Calculated properties

La4GeAsTe2 (space group P2/m), (010) in-plane biaxial strain of -0.5% by HSE06 → N(E) within ~0.2 eV of E_F 0.278 states/eV per atom, strain energy per atom 0.586 meV/atom, mean biaxial stress (tension positive) -0.608 GPa